First-principles data

α-cristobalite SiO2(101) with 4.9 single silanols per nm², band of the bend of OH bonded to La (one mode per cell) at the reacting site before the step La-O-H* + HfCl4 → La-O-HfCl3* + HCl (earlier: LaCp3 binds at O-H and loses Cp as CpH, then H2O replaces the grafted group's Cp with OH, releasing CpH (twice)), 1.6 nm² cell by rev-vdW-DF2 (remark: such values missed their lab check in r2SCAN+rVV10; other bonds also changed, which the equation doesn't show; less sure, as it couples to atoms that were held) -> harmonic frequency 334 1/cm